Calculated properties

GGA-PBEsol gives GeSi11 (Cm) a mean atomic volume of 20.3 Å^3/atom.